Simulation summary

1. TiAuIn2 in P4/mmm: PBEsol+DMFT largest persistent d-electron local moment in the paramagnet 0.271 μ_B, highest instantaneous on-site magnetic moment of the d electrons 1.713 μ_B, quasiparticle mass enhancement 1.236
2. Ba4SeS2Te in Pmmm: PBEsol static dielectric constant 18.4